Simulation summary

formula & case & theory & remark & result \\
\hline
C_Si at the CoSi$_{2}$(110)/Si(110) interface & at a coverage of 1.59 × 10¹⁴ atoms cm⁻² & DFT-HSE06 & another sort of site lies lower; the contact is strongly strained; a lone dopant may differ; an idealized interface; the same calculation in r2SCAN failed its lab check & segregation energy relative to bulk silicon -0.21 eV; energy to transfer the dopant from the CoSi$_{2}$ interior to the interface -2.23 eV; relative solute energy in bulk CoSi$_{2}$ (solute in bulk Si taken as zero) 2.01 eV \\
trigonal SrZn$_{2}$As$_{2}$(0001) on cubic GeTe(111) & - & r2SCAN+rVV10 & - & ideal work of separation 0.67 J/m^2; minimum distance across the interface d$_{min}$ 2.83 Å; interface dipole Δ 0.08 eV \\
Cmcm LaRh(001) on P63mc AlN(10-10) & - & r2SCAN+rVV10 & - & minimum distance across the interface d$_{min}$ 2.14 Å; interface dipole Δ -1.17 eV \\
Pm-3m ScPt3(111) on Fm-3m HfO2(111) & - & r2SCAN+rVV10 with HSE06 band edges & this method failed a lab check: a barrier's change between two metals on one substrate & n-type barrier height 1.83 eV; p-type barrier height 3.61 eV \\
cubic La$_{2}$Hf$_{2}$O$_{7}$(110) on cubic CdSe(110) & - & r2SCAN+rVV10 & - & ideal work of separation 0.47 J/m^2; minimum distance across the interface d$_{min}$ 2.15 Å; interface dipole Δ -0.81 eV \\
Y$_{3}$Si$_{5}$ contact to Si(100), with segregated Au & - & DFT-r2SCAN & - & energy per unit interface area 0.79 J/m^2 \\
largely disordered Ni$_{3}$Ca–amorphous HfO$_{2}$ interface & - & DFT-r2SCAN & a learned potential made the glass; this method failed its lab check & effective metal work function 3.840 eV \\
cubic HfRu(100) on tetragonal Ir$_{3}$Si(001) & - & r2SCAN+rVV10 & - & ideal work of separation 5.75 J/m^2; minimum distance across the interface d$_{min}$ 2.66 Å; ΔΦ (film relative to the substrate) -1.14 eV \\
orthorhombic GdScO$_{3}$(100) on pyrochlore-type La$_{2}$Zr$_{2}$O$_{7}$(110) & - & r2SCAN+rVV10 & - & ideal work of separation 1.18 J/m^2; minimum distance across the interface d$_{min}$ 2.16 Å; interface dipole Δ 0.11 eV \\
Y$_{0.5}$La$_{0.5}$ScO$_{3}$/SrZrO$_{3}$ heterojunction on a (001) SrZrO$_{3}$ substrate & - & a dielectric-dependent hybrid with spin–orbit coupling & this method failed a lab check: barrier for electrons & electron barrier from the first layer into the second layer -0.707 eV \\
Zn(0001) in contact with Y$_{2}$O$_{3}$(110) & - & r2SCAN+rVV10 with HSE06 band edges & - & n-type barrier height 2.13 eV \\
amorphous Mg$_{0.7}$Ga$_{0.3}$O$_{1.15}$/4H-SiC & - & dielectric-dependent PBE0 & a learned potential made the glass & calculated band-gap energy of the gate insulator 5.344 eV \\